rev-vdW-DF2 gives orthorhombic CGeSiSn (Pmm2) a volume of 18.8 Å³ per atom.

PBEsol gives trigonal Ga2InP3 (P3m1) (+1% biaxial strain in the (0001) plane) (remark: doubtful) a static permittivity of 13.9.

PBEsol predicts that tetragonal CuGaSn (I4mm) has a density of states within about 0.2 eV of the Fermi level of 0.392 states/eV per atom and a mean Fermi velocity of 11.44 10⁵ m/s.

LDA predicts that monoclinic Nb3P4Ta (C2) (-1% uniaxial strain along [100]) has an energy relative to the unstrained cell of 1.931 meV/atom and a uniaxial stress, positive in tension of -4.009 GPa.

PBEsol gives monoclinic ClHg2P3 (C2/c) (+1.6% uniaxial strain along [100]) a calculated band gap of 0.97 eV.

PBE+D3(BJ) gives trigonal Bi5SbSe4Te5 (P3m1) a hole mass (harmonic mean over directions) of 0.126 m_e.

MACE-MPA-0 (machine-learned potential) gives cubic Ge3Si5 (P-43m) (-2.4% biaxial strain in the (111) plane) an energy relative to the unstrained cell of 14.13 meV/atom and a mean in-plane stress, positive in tension of -4.589 GPa.

PBEsol predicts that tetragonal HfO8Si2Zr (I-4) (remark: doubtful: it includes the strain energy of another functional's geometry) has an energy of formation of -3.15 eV per atom.

r2SCAN gives a freestanding sheet of GeSb2SeTe3 (-2.4% biaxial strain in its plane) (remark: doubtful) an electron affinity of 4.23 eV.

PBEsol gives orthorhombic B2CrW (Amm2) (-1.2% biaxial strain in the (100) plane) a volume of 9.2 Å³ per atom.

PBEsol gives rhombohedral KLaO2 (R-3m) (+2.4% biaxial strain in the (10-10) plane) (remark: doubtful) a mean electron mass of 0.81 electron masses.

PBEsol gives tetragonal As2In4PSb (P-42m) (-1% biaxial strain in the (110) plane) a lattice constant a of 6.149 Å, a lattice constant c of 6.070 Å, a density of 5.514 g/cm³, a mean distance to the nearest neighbour of 2.612 Å, a shortest distance from As to its first shell of neighbours of 2.636 Å and a longest distance from As to its first shell of neighbours of 2.646 Å.

PBEsol predicts that HfCuAl (F-43m) has an energy of formation of -0.28 eV per atom.

PET-OMat-S (machine-learned potential) predicts that rhombohedral Au5Sb (R32) (+1.6% biaxial strain in the (0001) plane) has an energy relative to the unstrained cell of 1.981 meV/atom and a mean in-plane stress, positive in tension of 0.986 GPa.

PBE gives monoclinic Ge5Si4Sn (Cm) an energy of formation of 0.05 eV per atom.

MACE-MPA-0 (machine-learned potential) predicts that rhombohedral Cu3Ni3Sn2 (R-3m) has an energy of formation of -0.06 eV per atom.